Task: estimate the WC result for GaCu₂Mn in Fm3̄m, cubic (started as I4/mmm) (remark: doubtful: it includes the strain energy of another functional's geometry).
Answer: relative total energy (Fm3̄m phase taken as zero) 1.47 meV/atom

Task: estimate the RPA@r2SCAN result for Cu2Ge in P4/nmm.
Answer: relative total energy (Fm3̄m phase taken as zero) -96.57 meV/atom